First-principles data

H$_{2}$NSc$_{2}$ (P$\bar{3}$m1) was studied in phonons alone in r²SCAN, at 300 K, where its r2SCAN electron mean free path at 300 K equals 6.6 nm.
Within phonons alone in r²SCAN, at 300 K, GeNi$_{2}$Sr (P6$_{3}$/mmc) is found to have a r2SCAN electron mean free path at 300 K of 9.7 nm.
AlZn (P6$_{3}$/mmc) was studied in phonons alone in r²SCAN, at 300 K, where its r2SCAN electron mean free path at 300 K equals 12.7 nm.
Al$_{2}$CuLi (Fm$\bar{3}$m) was studied in phonons alone in r²SCAN, at 300 K, where its r2SCAN electron mean free path at 300 K equals 18.1 nm.
Within phonons alone in r²SCAN, at 300 K, krutaite (CuSe$_{2}$) is found to have a r2SCAN electron mean free path at 300 K of 3.3 nm.
HfTe (P4/nmm) was studied in phonons alone in r²SCAN, at 300 K, where its r2SCAN electron mean free path at 300 K equals 4.7 nm.
ZrSiSe (P4/nmm) was studied in phonons alone in r²SCAN, at 300 K, where its r2SCAN electron mean free path at 300 K equals 39.5 nm.
Within phonons alone in r²SCAN, at 300 K, Cu$_{10}$KSe$_{2}$ (P4/mmm) is found to have a r2SCAN electron mean free path at 300 K of 12.8 nm.
Within phonons alone in r²SCAN, at 300 K, CaCu2Ge2 (I4/mmm) is found to have a r2SCAN electron mean free path at 300 K of 12.9 nm.
Within phonons alone in r²SCAN, at 300 K, Au$_{3}$Th (P6$_{3}$/mmc) is found to have a r2SCAN electron mean free path at 300 K of 3.8 nm.
Within phonons alone in r²SCAN, at 300 K, Au$_{4}$BaCs (P6/mmm) is found to have a r2SCAN electron mean free path at 300 K of 12.9 nm.
Br$_{2}$La$_{2}$P (P$\bar{3}$m1) was studied in phonons alone in r²SCAN, at 300 K, where its r2SCAN electron mean free path at 300 K equals 6.9 nm.
Lu$_{2}$PS (R$\bar{3}$m) was studied in phonons alone in r²SCAN, at 300 K, where its r2SCAN electron mean free path at 300 K equals 10.9 nm.
Within phonons alone in r²SCAN, at 300 K, AuPtSb$_{2}$Sc$_{2}$ (P$\bar{4}$m2) is found to have a r2SCAN electron mean free path at 300 K of 1.8 nm.
SbTi (P6/mmm) was studied in phonons alone in r²SCAN, at 300 K, where its r2SCAN electron mean free path at 300 K equals 5.7 nm.
YRu2Ga2B (P4/mmm) was studied in phonons alone in r²SCAN, at 300 K, where its r2SCAN electron mean free path at 300 K equals 9.9 nm.